{"formula": "the reaction AlF3* → AlF2* + F* on Rh(111)", "xc": "r2SCAN+rVV10//rev-vdW-DF2", "remark": "this method puts whole depositions too far uphill; the slab's lower magnetic state isn't used", "reaction energy (each species adsorbed separately) [eV]": 1.08}